Simulation summary

ThCoB4 (P4/mmm) / r2SCAN / signed distance to the hull of all other phases (positive above): -28 meV/atom / Fermi-level density of states: 0.31 per eV per atom
TlScSe2 (R-3m) / HSEsol / calculated Eg: 0.9 eV